Computed values

CuPt-ordered In2AsSb, point defect Ge(Sb), substituted fraction x = 1/7 by PET-MAD-S 1.6 (machine-learned potential) → substitution energy E_sub 0.79 eV
calcite-type AlBO3 (space group R-3c), Sn substituting for Al, 1 in 8 by r2SCAN meta-GGA (remark: doubtful: it includes the strain energy of another functional's geometry) → substitution energy E_sub 6.69 eV
Zr2TiGeO8 (space group Pmmm), point defect N(O) (next to 2 Ge and 1 Zr), substituted fraction x = 1/24 by SevenNet-0 (machine-learned potential) → substitution energy E_sub 4.54 eV
NbTi3Si2Ge2 (space group Pm), point defect Ga(Si) (site 1 of 2), substituted fraction x = 1/8 by PET-OMat-S (machine-learned potential) → substitution energy E_sub 0.24 eV
SiSn (space group P3m1), point defect Co(Si) (next to 1 Si and 3 Sn), substituted fraction x = 1/12 by WC (remark: doubtful: it includes the strain energy of another functional's geometry) → substitution energy E_sub 1.41 eV
Al4Sb2AsP (space group P-42m), point defect Cd(Al), substituted fraction x = 1/16 by WC (remark: doubtful: it includes the strain energy of another functional's geometry) → substitution energy E_sub 0.94 eV
MoWS3Se (space group P3m1), point defect Bi(Se) (next to 3 Mo), substituted fraction x = 1/6 by PET-OMat-S+D3(BJ) (machine-learned potential) → substitution energy E_sub 1.63 eV
MgCd2Zn3O6 (space group Cm), point defect In(Cd) (site 2 of 2), substituted fraction x = 1/6 by DFT (PBE) → substitution energy E_sub -0.71 eV
SnGeO4 (space group Pmn21), point defect In(Sn), substituted fraction x = 1/4 by PET-OMat-S (machine-learned potential) → substitution energy E_sub 2.11 eV
Ge6Si (space group P1), Ga substituting for Ge (site 1 of 12), 1 in 24 by MACE-MPA-0 (machine-learned potential) → substitution energy E_sub 0.14 eV
Zn3S2Se (space group P21), point defect P(S) (site 1 of 2), substituted fraction x = 1/8 by PET-OMat-S (machine-learned potential) → substitution energy E_sub 1.92 eV
Al4P3Sb (space group P1), point defect S(P) (site 2 of 3), substituted fraction x = 1/12 by r2SCAN meta-GGA → substitution energy E_sub 0.33 eV
tantalum disilicide (TaSi2) (space group P3112), point defect Sb(Si), substituted fraction x = 1/18 by DFT (PBE) (remark: doubtful: it includes the strain energy of another functional's geometry) → substitution energy E_sub 2.06 eV
W2AuAl5 (space group P4/mmm), Zn substituting for Au, 1 in 4 by PET-MAD-S 1.6 (machine-learned potential) → substitution energy E_sub -1.36 eV
VNbS4 (space group P-6m2), point defect Ti(V), substituted fraction x = 1/4 by PBE+D3(BJ) → substitution energy E_sub -0.81 eV
SnCoO2 (space group R-3m), point defect Sb(Sn), substituted fraction x = 1/7 by DFT (PBEsol) → substitution energy E_sub 0.61 eV
Zr2As3Se (space group P4mm), point defect Cl(Se), substituted fraction x = 1/4 by r2SCAN+rVV10 (remark: doubtful: it includes the strain energy of another functional's geometry) → substitution energy E_sub 0.30 eV
CoNiGeSi3 (space group R3m), Pt substituting for Ni, 1 in 4 by r2SCAN meta-GGA (remark: doubtful: it includes the strain energy of another functional's geometry) → substitution energy E_sub -0.04 eV
In3GaTe2Se2 (space group P3m1), point defect As(Se) (next to 3 Ga), substituted fraction x = 1/8 by SevenNet-0+D3(BJ) (machine-learned potential) → substitution energy E_sub 0.80 eV
Sb2SeSTe (space group P2/m), point defect Al(Sb) (next to 2 S, 1 Se and 3 Te), substituted fraction x = 1/16 by r2SCAN+rVV10 (remark: doubtful: it includes the strain energy of another functional's geometry) → substitution energy E_sub -1.46 eV
CuPt-ordered In2PAs (space group R3m), point defect Pb(In) (next to 3 As and 1 P), substituted fraction x = 1/14 by r2SCAN meta-GGA (remark: doubtful) → substitution energy E_sub 1.37 eV
Sn3SiGe4 (space group Cm), In substituting for Sn (site 1 of 3), 1 in 12 by r2SCAN meta-GGA (remark: doubtful: it includes the strain energy of another functional's geometry) → substitution energy E_sub 0.19 eV
Zn2HgSeTe2 (space group I-4m2), point defect Li(Hg), substituted fraction x = 1/5 by PET-OMat-S (machine-learned potential) → substitution energy E_sub -1.29 eV
GaAl4As3Sb2 (space group Cm), point defect Pb(Al) (next to 3 As and 1 Sb), substituted fraction x = 1/12 by MACE-MPA-0+D3(BJ) (machine-learned potential) → substitution energy E_sub 1.35 eV
gallium (Ga) (space group Cmce), point defect Al(Ga), substituted fraction x = 1/32 by DFT (PBEsol) → substitution energy E_sub 0.18 eV
In3GaS4 (space group P3m1), point defect Sn(In) (site 3 of 3), substituted fraction x = 1/12 by r2SCAN+rVV10 (remark: doubtful: it includes the strain energy of another functional's geometry) → substitution energy E_sub 1.65 eV
LiLaTi2O6 (space group Pmm2), point defect Nb(Ti), substituted fraction x = 1/8 by SevenNet-0 (machine-learned potential) → substitution energy E_sub 1.62 eV
alpha-gold monoselenide, point defect Br(Se) (site 1 of 2), substituted fraction x = 1/12 by r2SCAN+D3(BJ) → substitution energy E_sub 0.30 eV
TaNbC2 (space group P-6m2), point defect Bi(Ta), substituted fraction x = 1/8 by PW91 (remark: doubtful: it includes the strain energy of another functional's geometry) → substitution energy E_sub 6.18 eV
alpha-Si3N4 (space group P31c), B substituting for Si (site 2 of 2), 1 in 12 by SCAN (remark: doubtful: it includes the strain energy of another functional's geometry) → substitution energy E_sub 3.00 eV
Cd4SeTe3 (space group Pmm2), point defect Sb(Se), substituted fraction x = 1/4 by r2SCAN meta-GGA → substitution energy E_sub 2.10 eV
SnSi5Ge5C (space group Pm), point defect Al(Si) (site 1 of 5), substituted fraction x = 1/10 by r2SCAN meta-GGA → substitution energy E_sub -1.17 eV